crystal; symmetry; method; enthalpy of formation [eV atom⁻¹]
Os₈In₂P; #123; r2SCAN meta-GGA; 0.60
GdMg₄; #166; GGA-PBE; -0.03
Rb₂TlInCl₆; #225; r2SCAN+rVV10; -1.75
BaCo2O3; Cmc21; r2SCAN+U+rVV10; -1.77